DFT results

Compound	Space group	Case	Method	Remark	Result
aqueous oxidation of the Si-As bond of SiF3-AsH2 (a cluster model of arsenic-doped silicon) by H2O2	-	3 further explicit waters, etchant at 1 mol/L, multistep oxidation	LC-ωPBE-D3(BJ)/SMD//B3LYP-D4	this method missed its lab check; the change with temperature is unreliable	decadic logarithm of the Eyring–Polanyi rate per bond in s⁻¹ at 80 °C with etchant at 1 mol dm⁻³ -1.3
Ir(C2H4)2(acac) adsorbed on Ir(111) precovered with 2.5 acac per nm²	-	1.61 nm² cell, acac: acetylacetonate	rev-vdW-DF2	this method missed its lab check on clean surfaces	Ead (negative = bound) -0.90 eV
HfO2/SiO2 dielectric stack on the (001) surface of Si0.5Ge0.5 constrained in plane to the Si lattice constant	-	Si atom (bonded to 3 O at 1.61 to 1.66 Å and 1 Si at 2.50 Å; 1.2 Å from the defect's centre; 2.5 Å into the amorphous SiO2 from the Si0.5Ge0.5/SiO2 interface at the channel's upper face) at an O vacancy (charge 0; 2.3 Å into the amorphous SiO2 from the Si0.5Ge0.5/SiO2 interface at the channel's upper face) in a stack	PBEsol ΔSCF on HSE06 geometries	atoms' shifts narrowly missed their lab check; one small model of the interface; the alloy is an ordered stand-in; the frozen core made Si's shifts 12% too large in test molecules; includes this model's interface dipole	shift in the silicon 2p core-electron binding energy from its mean inside the pristine Si0.5Ge0.5 2.64 eV; initial-state contribution to the Si 2p core-level shift relative to the mean line position inside defect-free Si0.5Ge0.5 1.19 eV; final-state contribution to the Si 2p binding-energy shift relative to the mean line inside defect-free Si0.5Ge0.5 1.45 eV
lone Ag adatom on 3% biaxially compressed Al(111)	-	-	r²SCAN+rVV10	-	nearest-neighbor Al distance at the saddle point of the minimum-barrier hop 2.53 Å; elevation above the unadsorbed surface's outermost atom at the activated state of the easiest hop 2.00 Å; Bader partial charge at the lowest-barrier hop's transition state -0.73 e; abs(ms) of the adatom from Hirshfeld partitioning, saddle point of the lowest-barrier hop 0.00 Bohr magnetons
hafnium zirconate	Pc	Si_Hf-O_i complex, polar orthorhombic phase, Hf and Zr in alternate (001) planes, charge -1, spin 1/2, about C1 symmetry	r²SCAN on HSE06 geometries	this charge is never the stable one	summed spin population Σρ(Hf) 0.00 electrons; summed spin population Σρ(O) 1.03 electrons; summed spin population Σρ(Si) 0.00 electrons; summed spin population Σρ(Zr) -0.03 electrons
InAl7N8	Cm	Ir_In, an ordered alloy, with chemical potentials relative to the elements of -1.17 eV for Ir and 0 eV for In	r²SCAN with HSE06 band edges	an unsure finite-size correction; not checked against measurements	formation energy in the +4 charge state with the Fermi level at the valence band maximum 2.05 eV; formation energy in the +3 charge state with the Fermi level at the valence band maximum 1.26 eV; formation energy in the -3 charge state with the Fermi level at the valence band maximum 17.37 eV
amorphous Si3N4 with 4.3 NH2 and 4.3 NH per nm²	-	band of the N-H stretch of weakly hydrogen-bonded NH bonded to Hf and two Si (one mode per cell) at the reacting site after the step N-H* + Hf(NMe2)4 → N-Hf(NMe2)3* + HNMe2, 1.2 nm² cell	r²SCAN+rVV10	not checked against measurements; one small patch, and a learned potential made the glass; the product may have lower forms	IR intensity per cell from the dynamic dipole normal to the surface 1.1 km/mol
amorphous indium gallium zinc oxide with an atomic ratio of In:Ga:Zn = 5:1:6	-	O atom (bonded to 1 In, 1 Ga and 1 Zn; 2.75 Å from the defect) at interstitial H (charge -1; as a hydroxyl; nearest metals Zn at 2.5 Å, Zn at 2.6 Å, Ga at 2.7 Å, In at 2.7 Å and In at 2.8 Å)	HSE06 on r²SCAN geometries	such values missed their lab check; a learned potential made the glass; it may ionize in a larger cell; metals trap two of the electrons, and in HSE06 such forms are almost never as stable as charge +1; includes a lasting rearrangement of the glass	oxygen-17 quadrupolar coupling C_Q 3.62 MHz
4H-SiC	P63mc	S on C's site next to Ti on Si's site, 4H polytype, charge 0, spin 1, on the quasi-cubic site of C and the quasi-cubic site of Si, about C3v symmetry, nucleus: Ti with 4 C at 2.05 to 2.50 Å and 1 S at 2.31 Å, part of the defect and with the most spin	PBEsol on HSE06 geometries	-	Voronoi atomic spin population ρ 1.004 electrons
niobium(IV) carbide	Fm-3m	N_i, another low site, N takes a site of C and pushes that atom out, N next to 6 Nb and 1 C, host C displaced off the lattice sites, 0.21 Å from the nearest ideal C site	PBEsol on rescaled r²SCAN geometries	not checked against measurements	energy above the r2SCAN ground-state configuration (N coordinated by 1 C, ZPE not included) -0.15 eV
β-ZrF4 (100) surface	-	reaction Zr* + 4 F* + 2 PEt3(g) → Zr vacancy + ZrF4(PEt3)2(g) at a top Zr atom (originally bonded to 6 F), 1.54 nm² cell	ωB97M-V//r²SCAN+rVV10	not checked against measurements	overall reaction energy per atom removed 1.70 eV
amorphous HfO2 with 6.7 OH/nm²	-	reaction O-H* + ZnEt2 → O-ZnEt* + C2H6 (first ligand exchange), 1.19 nm² cell	transition-state theory on HSE06-D3(BJ)//r²SCAN+rVV10	r2SCAN+rVV10 missed its lab check on barriers; one patch of a glass that a learned potential made	log10 of the gas-surface reaction rate in s⁻¹ per free site at a reactant gas pressure of 1 Torr and 300 °C 4.3; log10 of the gas-surface reaction rate in s⁻¹ per free site at a reactant gas pressure of 1 Torr and 400 °C 3.6; base-10 logarithm of the rate constant (s⁻¹) at 100 °C, with the adsorbed state as the initial state 4.3; base-10 logarithm of the rate constant (s⁻¹) at 200 °C, with the adsorbed state as the initial state 6.1; base-10 logarithm of the rate constant (s⁻¹) at 300 °C, with the adsorbed state as the initial state 7.2; base-10 logarithm of the rate constant (s⁻¹) at 400 °C, with the adsorbed state as the initial state 8.0